Simulation summary

Compound & Space group & Case & Theory & Remark & Result & measured \\
\hline
CaO & P42/mnm & - & B3LYP & - & theoretical minimum direct band gap 4.944 eV & CaO (NaCl type, Fm-3m): smallest direct gap = 6.88 eV (single crystal, 2 K, direct gap at X point) \\
Co2FeSi & Fm-3m & - & PBEsol+DMFT & - & largest screened d-shell local moment in the paramagnetic phase 2.519 μB; largest instantaneous d-electron local moment 2.724 μB & - \\
Ca₂Sn₃O₈ (calcium tin oxide) & C2/m, no. 12 & -1% uniaxial strain along [010] & DFT-PBEsol & - & wavenumber of the lowest-lying optical phonon at the Brillouin zone centre (negative if imaginary) 116.0 cm-1; ε_∞ (isotropic average) 3.748; polarization-averaged long-wavelength refractive index 1.936 & - \\
RbNaCdSe₂ (rubidium sodium cadmium selenide) & I4̄m2, no. 119 & - & PET-OMat-S (machine-learned potential) & - & mean atomic volume 31 Å3/atom & - \\
BaAg₂SiS₂Te₂ & C2, no. 5 & +0.8% biaxial strain in the (001) plane & SevenNet-l3i5 (machine-learned potential) & - & strain energy per atom 0.381 meV atom⁻¹; half-trace of the in-plane stress tensor (compression negative) 0.269 GPa & - \\
Fe3InAl2 & P4/mmm & - & DFT-PBEsol & - & mean atomic volume 13 Å3/atom & - \\
TiSn₃C₄ (titanium tin carbide) & P3m1, no. 156 & - & DFT-PBEsol & - & directional harmonic mean hole mass ⟨1/m_h*⟩⁻¹ 0.444 m_e; arithmetic mean of the Voigt and Reuss shear moduli 71.40 GPa; modulus of elasticity (Hill average) 183.7 GPa; elastic stiffness constant C11 263.1 GPa; elastic stiffness constant C12 102.0 GPa & - \\
Ta₄CuGa intermetallic & I422, no. 97 & - & MACE-MPA-0 (machine-learned potential) & - & wavenumber of the lowest-lying optical phonon at the Brillouin zone centre (negative if imaginary) 57.74 cm-1 & - \\
In₃B₂As₅ & I4̄m2, no. 119 & - & DFT-PBEsol & - & Debye characteristic temperature from elastic data 289.8 K & - \\
Mo₄VRu intermetallic & P4/mmm, no. 123 & on the lattice of Nb4VRu & DFT-PBEsol & - & DOS near E_F (about ±0.2 eV) 1.008 states/eV per atom; Drude ħω_p (rms average over x, y and z) 3.921 eV; basal-plane Drude plasma energy ħω_p 4.301 eV; Drude plasma energy ħω_p along the c axis 3.023 eV; direction-averaged resistivity scaling figure of merit (ρ_0λ) 11.20 10⁻¹⁶ Ω m²; in-plane ρλ product 9.259 10⁻¹⁶ Ω m² & - \\
LuHfZr₂ intermetallic & Cmmm, no. 65 & on the lattice of ScHfZr2 & optB86b-vdW & - & DOS near E_F (about ±0.2 eV) 1.357 states/eV per atom; average electron speed at the Fermi level 4.069 10⁵ m/s & - \\
W₂AlNi intermetallic & Pmm2, no. 25 & on the lattice of W2IrNi & DFT (r2SCAN) & - & average nearest-neighbor distance ⟨d_NN⟩ 2.586 angstrom; mean distance d_avg of the 12 nearest atoms from the Al site 2.709 angstrom & - \\
MgZn₂WN₄ (magnesium zinc tungsten nitride) & I4̄2m, no. 121 & - & SCAN & - & theoretical minimum direct band gap 2.606 eV & - \\
Cr3Co4Ge2 & P-3m1 & - & HISS & doubtful: the cell isn't fully relaxed & total magnetic moment per atom 2.1 μB/atom & - \\
Cu₂HgIn₂S₅ (copper mercury indium sulfide) & Cm, no. 8 & - & DFT-PBEsol & - & mean atomic volume 22 Å3/atom & - \\
Na₂PbGeTeSe₃ & Cm, no. 8 & - & PET-MAD-S 1.6 (machine-learned potential) & - & mean atomic volume 27 Å3/atom & - \\